Calculated properties

Task: estimate the r2SCAN meta-GGA result for the (010) surface plane of Zn3Rb2S4 [Ibam].
Answer: E_surf 0.38 J m⁻²

Q: What does r2SCAN meta-GGA give for the (001) surface of RbLa2Ti2TaO10 [P4mm] (remark: may be polar)?
A: The E_surf is 1.26 J m⁻².